[r2SCAN] Mg3Al in I4/mmm, no. 139: mean Bader charge (Mg) = 1.22 e, mean Bader charge (Al) = -3.65 e